DFT results

Formula, Case, Theory, Result
aqueous [In(HO2)(H2O)5]²⁺, "octahedral, singlet, ligand bound by 1 O, protonated at O; ligand, in any protonation state: peroxide", ωB97M-V/SMD//B3LYP-D4 with no outer waters, In–O(ligand) Wiberg bond index 0.52; minimum In–water Wiberg bond order 0.30; WBI_max(In–OH₂) 0.31
monocation [In(HCO3)(OH)(H2O)4]⁺ in water solution, "octahedral, singlet, ligand bound by 1 O, protonated at O; ligand, in any protonation state: carbonate", ωB97M-V/SMD//B3LYP-D4 with no outer waters, In–O(ligand) Wiberg bond index 0.38; Wiberg index for the indium–hydroxide bond 0.61; minimum In–water Wiberg bond order 0.27; WBI_max(In–OH₂) 0.30